Simulation summary

Within PBE, ZrAgZnC$_{2}$ [I$\bar{4}$m2] (biaxially strained by -2.4% in the (001) plane) is found to have a strain normal to the (001) plane of 1.746 %.
TiNb$_{3}$Co$_{8}$ [P$\bar{4}$m2] (biaxially strained by -1.5% in the (001) plane) was studied in PBE, where its strain normal to the (001) plane equals 1.408 %.
θ-CuGa$_{2}$ (biaxially strained by -0.75% in the (001) plane) was studied in PBEsol, where its strain normal to the (001) plane equals 0.471 %.
rutile VO$_{2}$ [P4$_{2}$/mnm] (biaxially strained by -1% in the (001) plane) was studied in PBEsol, where its strain normal to the (001) plane equals 0.757 %.
Within PBEsol, CeRu2Si2 [#139] (-1% biaxial strain in the (001) plane) is found to have a strain normal to the (001) plane of 0.873 %.
Within PBE, Ca$_{3}$Cu$_{2}$O$_{4}$Cl$_{2}$ [I4/mmm] (biaxially strained by +0.5% in the (001) plane) is found to have a strain normal to the (001) plane of -0.853 %.
InAlP$_{2}$ [P$\bar{4}$m2] (biaxially strained by +1% in the (001) plane) was studied in PBEsol, where its strain normal to the (001) plane equals -1.121 %.
Pb$_{2}$ZrTiO$_{6}$ [P4mm] (biaxially strained by -2% in the (001) plane) was studied in PBEsol, where its strain normal to the (001) plane equals 4.477 %.
Within PBE, La$_{2}$Sb [I4/mmm] (biaxially strained by -1% in the (001) plane) is found to have a strain normal to the (001) plane of 0.628 %.
Cu$_{15}$Al$_{4}$ [P4/mmm] (biaxially strained by +3% in the (001) plane) was studied in r2SCAN, where its strain normal to the (001) plane equals -4.516 %.
Within PBE, Hf$_{4}$ZrC$_{5}$ [I4/mmm] (biaxially strained by -0.75% in the (001) plane) is found to have a strain normal to the (001) plane of 0.310 %.
CdZnO$_{2}$ [P$\bar{4}$m2] (biaxially strained by +2.4% in the (001) plane) was studied in PBEsol, where its strain normal to the (001) plane equals -3.899 %.